DFT-r2SCAN predicts that SnAlFe14 [Cmmm] (-1% (010) biaxial strain) has a density of states within about 0.4 eV of the Fermi level of 0.619 states/eV per atom, a spin polarisation near the Fermi level of -46.71 % and a largest spin moment on one atom of 2.902 μB.